* Na<sub>2</sub>CsAsSe<sub>4</sub> (#121): DFT-LDA calculated direct band gap 1.051 eV
* Ag<sub>3</sub>AsSe<sub>3</sub> (#161): DFT (PBEsol) calculated direct band gap 0.892 eV
* C8H6N2O2S4 (P-1): RS-DDH calculated direct band gap 2.486 eV
* C<sub>4</sub>H<sub>20</sub>B<sub>4</sub>Cl<sub>2</sub>N<sub>2</sub>O<sub>6</sub> (#2), +0.8% uniaxial strain along [010]: HSE06+D3 calculated direct band gap 5.456 eV